Simulation summary

Calculations on O-deficient site (V_O) with added Cl close to the a-HfO2/a-In2O3 interface (1.3 Å into the amorphous In2O3 from interface 1) with r2SCAN meta-GGA (remark: one site in one model; shallow levels aren't counted) yield an equilibrium charge state over the entire bandgap of amorphous In2O3 of 1 e.
Calculations on the decomposition of adsorbed cyclo[C(CH3)CH2CH2CH2CH] into the adsorbates cyclo[C(CH3)CH2CH2CHCH] and H on ScSi(010) terminated by Sc and Si (unit cell with c < a < b) with harmonic transition-state theory on rev-vdW-DF2 (remark: this method missed its lab check on barriers; the program warned about an electronic state) yield a log10 of the rate constant of the forward reaction in s⁻¹ at 200 °C of 7.2, a log10 of the rate constant of the forward reaction in s⁻¹ at 300 °C of 8.1, a log10 of the rate constant of the forward reaction in s⁻¹ at 400 °C of 8.7, a log10 of the reverse rate coefficient in s⁻¹ per surface site at 300 °C, for unit coverages of the reacting species of 4.9 and a log10 γ at 300 °C, γ = reaction probability per gas-surface collision of -1.5.
Calculations on a-Ga2O3:O_i (at a site where it rests at charge 0 as a peroxide ion, with O bonded to Ga at 1.93 Å, Ga at 1.95 Å, and O bonded to Ga at 1.93 Å, Fermi level at the conduction band minimum, against ½O2) with DD-PBE0 (remark: a learned potential made the glass; not checked against measurements, and a related check on crystals missed; a single hole may be bound too weakly; one site in one model) yield a formation energy in charge state -1 of -0.53 eV.
Calculations on the H–Si complex (H(i)–Si(Hf)) in monoclinic HfO2 (P2_1/c, no. 14) (charge -1, C1 symmetry) with PBEsol at r2SCAN's lattice yield a Si-H bond distance at the defect site of 1.420 Å.
With transition-state theory on ωB97M(2)//PBE0-D3(BJ), we obtain for the gas-phase reaction Ga(NHtBu)3 → Ga(NH2)(NHtBu)2 + Me2C=CH2 (remark: not checked against measurements) a log10 of the high-pressure-limit rate constant in s⁻¹ at 200 °C of -17.5, a log10 of the high-pressure-limit rate constant in s⁻¹ at 300 °C of -12.1 and a log10 of the high-pressure-limit rate constant in s⁻¹ at 400 °C of -8.4.
Calculations on the vacancy–As complex (VC–AsSi) in 4H-SiC (4H polytype, charge 0, spin 1/2, on the hexagonal site of Si and the quasi-cubic site of C, about Cs symmetry, nucleus: C with 4 Si at 1.87 to 1.91 Å, 4.8 Å from the atom with the most spin, mean of 2 alike) with HSE06 hybrid DFT yield an A(¹³C) principal value (smallest in magnitude) of 28.3 MHz, a ¹³C hyperfine principal value A2 (intermediate in magnitude) of 28.7 MHz, a principal ¹³C hyperfine coupling constant of largest magnitude of 39.2 MHz and a core-polarization correction to the ¹³C Fermi-contact hyperfine coupling of -3.20 MHz.
With HSE06 hybrid DFT, we obtain for the Sn–Mg complex (SnSi–MgSi) in α-quartz SiO2 (P3_221, no. 154) (net spin 1 μB at charge -1 and 0 μB at charge -2, in a metastable form at charge -2) (remark: other motions may carry the capture; such barriers missed their lab check, and real ones can be far lower) a Marcus barrier for hole capture in charge state -2 of 0.66 eV.
Calculations on the reaction Mo(NtBu)2(NMe2)2 → Mo(NtBu)2(NMe2)* + NMe2* (Mo(NtBu)2(NMe2)2 = bis(tert-butylimido)bis(dimethylamido)molybdenum) at a full inhibitor layer of butanethiol (bound by BuSH → C4H9S* + ½ H2; 5.9 per nm²) on bare Mo(110) (1.54 nm² cell, gas at 10 Pa) with transition-state theory on optB88-vdW//r2SCAN+rVV10 (remark: not checked against measurements; a surface atom is drawn up, over an unknown barrier; from a constrained structure, not a true saddle; its electronic state is in doubt; the final products' energy is unknown; the top may be a constrained point on the way into the layer; with estimated vibrations) yield a log10 of the net rate per site in s⁻¹ at 150 °C, ignoring competing reactions of -87.6, a log10 of the net rate per site in s⁻¹ at 250 °C, ignoring competing reactions of -72.1 and a log10 of the net rate per site in s⁻¹ at 350 °C, ignoring competing reactions of -61.5.
With r2SCAN+rVV10//rev-vdW-DF2, we obtain for H2 adsorbed on the (110) facet of tetragonal-phase MoSi2 terminated by molybdenum and silicon (remark: the same calculation in rev-vdW-DF2 missed its lab check) an adsorbate binding energy (negative = attractive) of -0.69 eV.
With B2GP-PLYP-D3(BJ)//ωB97X-D3(BJ), we obtain for the gas-phase dissociation Bi(SiH3)2 → Bi(SiH3) + SiH3 (remark: not checked against measurements) a 0 K bond dissociation energy of 2.00 eV.
With RPBE + defect scattering theory, we obtain for TaSi2 (P6_222, no. 180) (remark: not checked against measurements; this defect holds the excess only below a site fraction of about 7e-09 at 400 °C) a residual resistivity per at.% excess Ta in the dilute limit, with Si vacancies as the compensating defect of 131 μΩ-cm.
Calculations on the gas-phase reaction In(C5Me5) → In + C5Me5 with a collision-limit estimate on CCSD(T)//PBE0-D3(BJ) (remark: not checked against measurements; spin-orbit coupling is treated only roughly) yield a log₁₀ of the upper-bound high-pressure-limit rate coefficient in s⁻¹ at 200 °C of -13.4, a log₁₀ of the upper-bound high-pressure-limit rate coefficient in s⁻¹ at 300 °C of -8.0 and a log₁₀ of the upper-bound high-pressure-limit rate coefficient in s⁻¹ at 400 °C of -4.2.